trigonal Ge$_3$Si$_2$Sn [P3m1, trigonal], -2.4% biaxial strain parallel to (11$\bar{2}$0), zero out-of-plane strain by DFT (PBE) -> average nearest-neighbor distance 2.428 Å, smallest first-neighbour distance of tin 2.554 Å, longest Sn bond length in the first coordination shell 2.622 Å